r2SCAN run on amorphous phase of InGaZnO4 (3 K/ps quench), O atom (bonded to 1 In, 2 Ga and 1 Zn; 3.41 Å from the defect) at an O vacancy (charge +2; the missing O was bonded to 3 In and 1 Zn; nearest metals In at 2.2 Å, In at 2.3 Å, In at 2.6 Å, Zn at 2.7 Å and Ga at 3.1 Å) (remark: such values missed their lab check; a learned potential made the glass; the sign means little, as η is near 1) finished: ¹⁷O quadrupole coupling C_Q (eQV_zz/h) = 2.20 MHz, quadrupolar asymmetry parameter ηQ = 0.92